First-principles data

Sr₂H₂O₂ClBr (space group P3m1) by DFT-PBEsol → directional harmonic mean hole mass ⟨1/mh*⟩⁻¹ 1.321 m0, Voigt–Reuss–Hill shear modulus 15.49 GPa, E_Hill 40.95 GPa, C11 68.00 GPa, C12 31.41 GPa
Cu₂ZnSnSe₂S₂ (space group Pmn2₁) by mTASK → directional harmonic mean hole mass ⟨1/mh*⟩⁻¹ 0.410 m0
GeB2Se4 (space group I422) by DFT (r2SCAN) → directional harmonic mean hole mass ⟨1/mh*⟩⁻¹ 0.389 m0
aluminum scandium oxide AlScO₃ (space group P2₁/m) by r²SCAN+rVV10 (remark: doubtful) → directional harmonic mean hole mass ⟨1/mh*⟩⁻¹ 1.780 m0
barium indium bismuth oxide Ba₂InBiO₆ (space group R-3) by TM → directional harmonic mean hole mass ⟨1/mh*⟩⁻¹ 1.776 m0
barium calcium telluride Ba₂CaTe₃ (space group P-3m1) by DFT-PBEsol → directional harmonic mean hole mass ⟨1/mh*⟩⁻¹ 0.364 m0, Voigt–Reuss–Hill shear modulus 19.30 GPa, E_Hill 48.81 GPa, C11 57.74 GPa, C12 18.98 GPa
magnesium lanthanum bismuth oxide Mg₂LaBiO₆ (space group R-3) by DFT (r2SCAN) → directional harmonic mean hole mass ⟨1/mh*⟩⁻¹ 1.921 m0
Cd₄S₃O (space group P-43m) by DFT-PBEsol → directional harmonic mean hole mass ⟨1/mh*⟩⁻¹ 0.156 m0, Voigt–Reuss–Hill shear modulus 16.08 GPa, E_Hill 44.79 GPa, max. Γ phonon freq. (computed cell) 369.3 cm^-1, alloy formation enthalpy from the F-43m parent compounds CdS and CdO 38.77 meV atom⁻¹, VRH Poisson's ratio 0.393
ordered LaLuS₂Te₀.₅Se₀.₅ (space group C2) by HISS → directional harmonic mean hole mass ⟨1/mh*⟩⁻¹ 1.075 m0, max. Γ phonon freq. (computed cell) 331.3 cm^-1
CaY2GeO6 (space group R-3) by DFT (r2SCAN) → directional harmonic mean hole mass ⟨1/mh*⟩⁻¹ 1.642 m0
ordered Mg₀.₂Zn₀.₈Te (space group I-4) by DFT (LDA) → directional harmonic mean hole mass ⟨1/mh*⟩⁻¹ 0.207 m0
ordered Mg₀.₂₅Zn₀.₇₅Se (space group P-43m) by GLLB-SC → directional harmonic mean hole mass ⟨1/mh*⟩⁻¹ 0.345 m0
sodium indium hafnium fluoride NaInHfF₆ (space group P312) by DFT (r2SCAN) (remark: doubtful) → directional harmonic mean hole mass ⟨1/mh*⟩⁻¹ 1.883 m0
cadmium tin zinc telluride CdSnZn₂Te₄ (space group I-4) by DFT (r2SCAN) → directional harmonic mean hole mass ⟨1/mh*⟩⁻¹ 0.491 m0
Ba₃Mg₃Sb₂AsH₃ (space group R3) by DFT-PBEsol → directional harmonic mean hole mass ⟨1/mh*⟩⁻¹ 0.435 m0, Voigt–Reuss–Hill shear modulus 26.25 GPa, E_Hill 63.71 GPa, C11 94.92 GPa, C12 33.51 GPa
Th3S3H3IBr2 (space group Cm) by HSE06+D3(BJ) (remark: doubtful) → directional harmonic mean hole mass ⟨1/mh*⟩⁻¹ 0.914 m0